Calculated properties

Crystal	Symmetry	Method	Result
tetragonal GeSi₂As₄	I-42m	r2SCAN	principal component of the electric field gradient at the germanium site -0.72 ×10²¹ V/m²; asymmetry parameter of the electric field gradient at Ge 0.00; modulus of the germanium nuclear quadrupole coupling e²Qq/h 3.39 MHz; highest NQR transition frequency for Ge 0.565 MHz; principal component of the electric field gradient at the silicon site 0.21 ×10²¹ V/m²; asymmetry parameter of the electric field gradient at Si 0.00
orthorhombic dirubidium disulfide	Immm	r2SCAN+rVV10	principal component of the electric field gradient at the rubidium site -1.78 ×10²¹ V/m²; asymmetry parameter of the electric field gradient at Rb 0.55; modulus of the rubidium nuclear quadrupole coupling e²Qq/h 5.74 MHz; highest NQR transition frequency for Rb 3.01 MHz; principal component of the electric field gradient at the sulfur site 28.1 ×10²¹ V/m²; asymmetry parameter of the electric field gradient at S 0.04
HfTaNb6	Amm2	r2SCAN	principal component of the electric field gradient at the hafnium site -3.80 ×10²¹ V/m²; asymmetry parameter of the electric field gradient at Hf 0.03; modulus of the hafnium nuclear quadrupole coupling e²Qq/h 310 MHz; highest NQR transition frequency for Hf 66.4 MHz
orthorhombic Ca₂Rh₂In	Immm	r2SCAN	principal component of the electric field gradient at the indium site 21.7 ×10²¹ V/m²; asymmetry parameter of the electric field gradient at In 0.40; modulus of the indium nuclear quadrupole coupling e²Qq/h 405 MHz; highest NQR transition frequency for In 66.5 MHz
triclinic CH₂N₄	P1	r2SCAN+rVV10	principal component of the electric field gradient at the carbon site -2.89 ×10²¹ V/m²; asymmetry parameter of the electric field gradient at C 0.58
MoCrSi4	P4/mmm	r2SCAN	principal component of the electric field gradient at the molybdenum site -4.50 ×10²¹ V/m²; asymmetry parameter of the electric field gradient at Mo 0.00; modulus of the molybdenum nuclear quadrupole coupling e²Qq/h 2.39 MHz; highest NQR transition frequency for Mo 0.718 MHz; principal component of the electric field gradient at the chromium site -5.94 ×10²¹ V/m²; asymmetry parameter of the electric field gradient at Cr 0.00
tetragonal Hf₄ZnGe	P4/mcc	r2SCAN	principal component of the electric field gradient at the hafnium site -8.90 ×10²¹ V/m²; asymmetry parameter of the electric field gradient at Hf 0.96; modulus of the hafnium nuclear quadrupole coupling e²Qq/h 725 MHz; highest NQR transition frequency for Hf 140 MHz; principal component of the electric field gradient at the zinc site 6.36 ×10²¹ V/m²; asymmetry parameter of the electric field gradient at Zn 0.00
orthorhombic BaLa₄Se₆	Cmcm	r2SCAN+rVV10	principal component of the electric field gradient at the barium site 8.03 ×10²¹ V/m²; asymmetry parameter of the electric field gradient at Ba 0.37; modulus of the barium nuclear quadrupole coupling e²Qq/h 45.8 MHz; highest NQR transition frequency for Ba 23.4 MHz
NpBr2Cl3	Imm2	r2SCAN+rVV10	principal component of the electric field gradient at the bromine site 14.8 ×10²¹ V/m²; asymmetry parameter of the electric field gradient at Br 0.45; modulus of the bromine nuclear quadrupole coupling e²Qq/h 111 MHz; highest NQR transition frequency for Br 57.1 MHz
orthorhombic Ti₁₁Rh₄Pd₉	Cmmm	r2SCAN	principal component of the electric field gradient at the rhodium site 4.02 ×10²¹ V/m²; asymmetry parameter of the electric field gradient at Rh 0.32
monoclinic AlTaW₂O₈	P2/c	r2SCAN+U	principal component of the electric field gradient at the aluminum site 0.75 ×10²¹ V/m²; asymmetry parameter of the electric field gradient at Al 0.31; modulus of the aluminum nuclear quadrupole coupling e²Qq/h 2.66 MHz; highest NQR transition frequency for Al 0.783 MHz; principal component of the electric field gradient at the tantalum site -7.87 ×10²¹ V/m²; asymmetry parameter of the electric field gradient at Ta 0.64
rhombohedral Hf₃TaC₄	R-3m	r2SCAN	principal component of the electric field gradient at the tantalum site -6.30 ×10²¹ V/m²; asymmetry parameter of the electric field gradient at Ta 0.00; modulus of the tantalum nuclear quadrupole coupling e²Qq/h 483 MHz; highest NQR transition frequency for Ta 104 MHz
monoclinic TlUCl₄	C2/c	r2SCAN+U	principal component of the electric field gradient at the thallium site 5.71 ×10²¹ V/m²; asymmetry parameter of the electric field gradient at Tl 0.32
K3CuS2	R-3c	r2SCAN+rVV10	principal component of the electric field gradient at the potassium site 1.42 ×10²¹ V/m²; asymmetry parameter of the electric field gradient at K 0.89; modulus of the potassium nuclear quadrupole coupling e²Qq/h 2.07 MHz; highest NQR transition frequency for K 1.17 MHz; principal component of the electric field gradient at the copper site -11.3 ×10²¹ V/m²; asymmetry parameter of the electric field gradient at Cu 0.00
orthorhombic Zr₂NiAl₅	Pbam	r2SCAN	principal component of the electric field gradient at the zirconium site 1.29 ×10²¹ V/m²; asymmetry parameter of the electric field gradient at Zr 0.03; modulus of the zirconium nuclear quadrupole coupling e²Qq/h 5.49 MHz; highest NQR transition frequency for Zr 1.65 MHz; principal component of the electric field gradient at the nickel site 3.09 ×10²¹ V/m²; asymmetry parameter of the electric field gradient at Ni 0.08
MnSb4Se7	Cm	r2SCAN+rVV10	principal component of the electric field gradient at the manganese site -3.81 ×10²¹ V/m²; asymmetry parameter of the electric field gradient at Mn 0.02; modulus of the manganese nuclear quadrupole coupling e²Qq/h 30.4 MHz; highest NQR transition frequency for Mn 9.12 MHz
orthorhombic Mg₃MnRh₄	Pmmm	r2SCAN	principal component of the electric field gradient at the manganese site -0.54 ×10²¹ V/m²; asymmetry parameter of the electric field gradient at Mn 0.17; modulus of the manganese nuclear quadrupole coupling e²Qq/h 4.29 MHz; highest NQR transition frequency for Mn 1.28 MHz
orthorhombic ZrFe₅Ga₇	Imm2	r2SCAN	principal component of the electric field gradient at the zirconium site 2.98 ×10²¹ V/m²; asymmetry parameter of the electric field gradient at Zr 0.32; modulus of the zirconium nuclear quadrupole coupling e²Qq/h 12.7 MHz; highest NQR transition frequency for Zr 3.73 MHz
monoclinic Na₄MnGe₂Se₆	C2	r2SCAN	principal component of the electric field gradient at the manganese site -0.68 ×10²¹ V/m²; asymmetry parameter of the electric field gradient at Mn 0.87; modulus of the manganese nuclear quadrupole coupling e²Qq/h 5.46 MHz; highest NQR transition frequency for Mn 1.47 MHz; principal component of the electric field gradient at the germanium site -5.64 ×10²¹ V/m²; asymmetry parameter of the electric field gradient at Ge 0.04
tetragonal Sr₂RuCuN	P4/mmm	r2SCAN	principal component of the electric field gradient at the nitrogen site -5.75 ×10²¹ V/m²; asymmetry parameter of the electric field gradient at N 0.00; modulus of the nitrogen nuclear quadrupole coupling e²Qq/h 2.84 MHz; highest NQR transition frequency for N 2.13 MHz
monoclinic RbNCl	P2₁/c	r2SCAN+rVV10	principal component of the electric field gradient at the rubidium site 3.55 ×10²¹ V/m²; asymmetry parameter of the electric field gradient at Rb 0.04; modulus of the rubidium nuclear quadrupole coupling e²Qq/h 11.5 MHz; highest NQR transition frequency for Rb 5.74 MHz; principal component of the electric field gradient at the nitrogen site -11.3 ×10²¹ V/m²; asymmetry parameter of the electric field gradient at N 0.03
orthorhombic HfMoAl	Pnma	r2SCAN	principal component of the electric field gradient at the hafnium site 15.9 ×10²¹ V/m²; asymmetry parameter of the electric field gradient at Hf 0.37; modulus of the hafnium nuclear quadrupole coupling e²Qq/h 1295 MHz; highest NQR transition frequency for Hf 274 MHz; principal component of the electric field gradient at the molybdenum site -4.30 ×10²¹ V/m²; asymmetry parameter of the electric field gradient at Mo 0.20
MnPd6Sb	P4/mmm	r2SCAN	principal component of the electric field gradient at the manganese site -0.87 ×10²¹ V/m²; asymmetry parameter of the electric field gradient at Mn 0.24; modulus of the manganese nuclear quadrupole coupling e²Qq/h 6.98 MHz; highest NQR transition frequency for Mn 2.07 MHz; principal component of the electric field gradient at the antimony site -0.18 ×10²¹ V/m²; asymmetry parameter of the electric field gradient at Sb 0.29
LiYCdBr6	P-31c	r2SCAN+rVV10	principal component of the electric field gradient at the lithium site -0.013 ×10²¹ V/m²; asymmetry parameter of the electric field gradient at Li 0.00; modulus of the lithium nuclear quadrupole coupling e²Qq/h 0.012 MHz; highest NQR transition frequency for Li 0.006 MHz; principal component of the electric field gradient at the yttrium site 0.23 ×10²¹ V/m²; asymmetry parameter of the electric field gradient at Y 0.00